Computed values

[r²SCAN+rVV10] clean Si(001)-(2×1) surface, band of the symmetric C-H stretch of CH3 bonded to Si (one mode per cell) at the reacting site after the step SiH3CH3(g) → SiH2CH3* + H* (at neighbouring atoms of two dimers in one row (bare Ge and bare Ge)), A_cell = 2.4 nm² (remark: the product may have lower forms): harmonic frequency ω = 3007 cm^-1, anharmonic frequency (Morse estimate) = 2877 cm^-1, harmonic frequency with H replaced by D = 2158 cm^-1
[r²SCAN+rVV10] hydroxylated (101) face of α-cristobalite SiO2 with 4.9 OH nm⁻² present as single silanols, gain peak (mostly the antisymmetric Si-H stretch of SiH2 bonded to I and O) in the infrared difference spectrum (after less before, reacting groups only, field normal to the surface, 20 cm-1 line width) of the step O-H* + SiH2I2 → O-SiH2I* + HI, A_cell = 1.6 nm² (remark: such values missed their lab check in r2SCAN+rVV10; the product may have lower forms): harmonic frequency ω = 2277 cm^-1
[PBEsol at r²SCAN's lattice] beta-N4Si3, hafnium at the silicon position complexed with silicon on the nitrogen site (Hf_{Si}–Si_{N}), charge +3, Cs symmetry, local vibrational mode: the highest of 3 found about its light atoms, mainly a stretch of N-Si (remark: further local modes may be missing; may lie within the host's longitudinal optical band): harmonic frequency ω = 1135 cm^-1